First-principles data

Task: estimate the vdW-DF2 result for EtSH adsorbed on bare TiN(111), ending in Ti (intact molecule, surface coverage 1.08 nm^-2) (remark: the same calculation in r2SCAN+rVV10 missed its lab check; at best metastable, as a reacted form is lower in r2SCAN+rVV10).
Answer: adsorbate binding energy Eb (more negative = stronger binding) -1.42 eV

Task: estimate the HSE06-D3//r2SCAN+rVV10 result for Zr(NEtMe)4 adsorbed on hydroxylated anatase TiO2(001), with 4.7 terminal OH per nm² (intact molecule, surface coverage 0.39 nm^-2) (remark: not checked against measurements; the gap nearly closes, so it's sensitive to the cell and method; the real surface's reconstruction is left out; at best metastable, as a reacted form is lower in r2SCAN+rVV10).
Answer: adsorbate binding energy Eb (more negative = stronger binding) -1.27 eV